| Crystal | System | Theory | Remark | In 3d core-level binding energy shift relative to the In average in the defect-free film [eV] |
|---|---|---|---|---|
| amorphous InGaZnO₄ quenched at 270 K/ps | In atom (with a share of the trapped electrons; neighbours O at 2.14, 2.28, 2.29, 2.37 and 2.50 Å; nearest metal Zn at 2.75 Å; 2.65 Å from the defect) at interstitial H (charge -1; as a hydroxyl; nearest metals Zn at 2.4 Å, Ga at 2.4 Å, Ga at 2.5 Å, In at 2.7 Å and Zn at 2.7 Å) | LAK ΔSCF on r2SCAN geometries | not checked against measurements; a learned potential made the glass; the structure isn't a minimum in HSE06; it may ionize in a larger cell; metals trap two of the electrons, and in HSE06 such forms are almost never as stable as charge +1; without the cell's charged background, about 0.2 eV higher per unit of positive charge | -0.85 |